Computed values

Formula & Space group & Theory & Remark & Calculated bandgap [eV] \\
\hline
BeSiO3 & R-3c & hybrid DFT (HSE06) & - & 8.25 \\
Li4BaSb2 & R-3m & r²SCAN+rVV10 & - & 0.83 \\
LaCu3As2 & P-3m1 & hybrid DFT (HSE06) & - & 0.00 \\
Yb2ScTaO6 & P-1 & DD-RSH-CAM with spin-orbit coupling & - & 2.14 \\
Hf7TeO16 & P1 & hybrid DFT (HSE06) & - & 4.26 \\
CsTbBr4 & P-1 & hybrid DFT (HSE06) & 4f levels left out & 4.91 \\
BaPdS & Cmcm & HSE06 with spin-orbit coupling & - & 0.77 \\
CoPSe & Pbca & r²SCAN+rVV10 & - & 0.96 \\